Calculated properties

| Compound | Symmetry | System | Theory | Remark | Result |
|---|---|---|---|---|---|
| ZrN | Fm-3m | free-standing 2.98 nm thick (100) film, 13 atomic layers, 300 K, current along [011] | RPBE on rescaled r2SCAN geometries | not checked against measurements | width-normalised ballistic conductance for a chemical potential shift of -0.2 eV 36.5 G₀/nm; width-normalised ballistic conductance for a chemical potential shift of -0.1 eV 38.0 G₀/nm; width-normalised ballistic conductance for a chemical potential shift of +0.1 eV 39.6 G₀/nm; width-normalised ballistic conductance for a chemical potential shift of +0.2 eV 41.2 G₀/nm |
| Mo3Si | Pm-3n | free-standing 0.18 nm thick (100) film, 1-layer slab, Mo/Si termination on both surfaces, 300 K, transport along the lower-conductance in-plane ⟨100⟩ direction | PBEsol + non-self-consistent spin-orbit coupling on rescaled r2SCAN geometries | not checked against measurements; partly reconstructed from the ideal cut; functionals differ widely on its moments; very sensitive to the Fermi level | G_ball/W 0.878 G₀/nm; Sharvin conductance per unit area 0.373 ×10¹⁵ S/m²; ballistic conductance per unit area relative to bulk 0.464; relative conductivity σ/σ_bulk (constant-τ approximation, same τ for both) 0.211 |